First-principles data

[RPBE//rev-vdW-DF2] CH2CHCCH adsorbed on Ru(10-11) (remark: the same calculation in rev-vdW-DF2 missed its lab check): adsorption energy (negative values indicate binding) = -2.78 eV, formation energy ΔEf with respect to gaseous CH₄ and H₂ = 4.34 eV
[r²SCAN+rVV10] lanthanum- and fluorine-doped tetragonal ZrO₂ (space group P42/nmc) with La on 12.5% of the cation sites and F on 6.25% of the anion sites, cell and ions relaxed to zero stress, single Zr₂₈La₄O₆₀F₄ SQS cell (remark: this method missed its lab check; the tetragonal cell is distorted, and is tetragonal only on average): mean static k value at fixed strain = 35.7, smallest principal component of the clamped static dielectric tensor = 22.5, second-largest principal static permittivity at constant strain = 40.2, largest principal static dielectric constant at fixed strain = 44.3